Relaxed structures from a DFT study of the recoil ejection of Cl from the surface of amorphous HfO2 with 6.7 OH per nm², then modified (added HCl: 0.8 per nm²)

They can include metastable forms, forms that only their symmetry keeps from distorting, and reference structures, such as a clean host or a free molecule. Many lattices were held, and may come from another functional. Learned potentials proposed many of the starting structures, and made any amorphous part.

A slab (1 Cl, 15 H, 28 Hf and 63 O atoms), relaxed in r2SCAN with the first 49 atoms held:
107
Lattice="11.0452 0 0 -0.3012 10.8186 0 0 0 26.6" pbc="T T F"
H 3.936 6.808 2
O 4.147 7.473 2.655
H 0.503 1.544 3.021
H 2.618 3.776 3.005
O 1.034 0.885 3.479
O 1.971 3.436 3.627
H 6.892 8.544 3.691
O 1.544 9.102 3.869
O 9.528 8.735 4.066
Hf 3.057 7.979 4.209
H 4.377 10.627 4.22
O 2.018 6.307 4.3
O 4.565 9.685 4.311
O 6.901 8.257 4.61
Hf -0.088 9.996 4.558
O 10.165 4.413 4.75
Hf 2.333 1.742 4.914
O 4.261 1.958 4.916
Hf 1.026 4.792 4.981
H 6.879 6.044 4.958
O 9.872 0.572 5.287
O 6.962 5.309 5.578
O 7.571 2.533 5.751
Hf 8.725 8.243 5.782
O 1.72 0.124 5.932
Hf 5.617 9.168 6.042
O 1.548 3.061 6.13
Hf 8.717 4.309 6.109
O 3.958 7.954 6.117
Hf 5.618 2.347 6.356
O 9.403 6.454 6.39
O 10.53 9.066 6.431
O 5.564 0.263 6.567
Hf 8.797 1.012 6.78
O 7.66 9.826 6.836
O 0.983 5.385 6.872
O 5.046 4.194 6.951
O 6.887 7.56 6.973
O 9.74 2.813 7.216
Hf 6.206 5.764 7.69
O 1.466 8.172 7.661
Hf 0.733 10.249 7.7
Hf -0.152 6.857 7.828
Hf 0.517 3.438 7.92
O 7.726 4.499 7.956
O 4.279 2.079 8.061
O 6.846 1.814 8.203
Hf 3.387 7.977 8.179
O 5.192 9.052 8.168
O 9.952 0.19 8.234
O 0.968 1.486 8.329
O 4.213 6.125 8.382
O 2.75 10.121 8.546
O 10.324 5.037 8.593
Hf 5.26 0.323 8.671
Hf 4.048 3.937 8.804
O 9.405 8.115 8.812
Hf 7.397 8.715 8.774
O 2.112 3.971 9.16
O 6.881 6.828 9.348
Hf 7.439 3.134 9.602
O 6.719 10.439 9.606
O 0.385 9.9 9.7
O 5.765 4.422 9.866
O 0.409 6.833 9.927
Hf 10.744 1.055 9.961
O 8.824 1.795 10.193
O -0.012 3.134 10.211
O 3.025 8.061 10.279
O 4.34 0.166 10.458
Hf 10.328 5.114 10.579
O 8.371 4.697 10.656
Hf 2.194 10.054 10.682
O 3.957 2.942 10.757
Hf 10.104 8.596 10.763
O 6.391 1.894 10.906
O 7.88 8.584 10.941
O 1.579 1.197 10.987
H 4.844 7.208 11.08
Hf 1.908 3.282 11.153
Hf 7.522 6.553 11.208
Hf 7.832 0.378 11.306
O 3.237 5.277 11.265
O 9.503 10.513 11.28
Hf 1.872 6.83 11.457
O 9.534 6.774 11.619
O 5.455 6.72 11.66
O 0.903 8.651 11.807
Hf 4.98 4.645 11.9
O 0.845 4.955 11.85
Hf 4.602 1.397 12.009
O 3.01 10.614 12.65
O 5.858 10.815 12.594
O 6.895 5.228 12.755
H 5.538 9.939 12.844
O 2.829 2.559 12.952
H 7.525 4.521 12.972
O 5.456 2.957 13.144
H 2.614 0.045 13.273
Cl 8.447 1.939 13.3
H 6.406 2.76 13.317
O 2.581 7.052 13.356
H 3.043 3.128 13.705
O 4.129 5.218 13.839
H 3.495 6.067 13.776
H 2.357 7.822 13.888
H 4.759 5.294 14.565
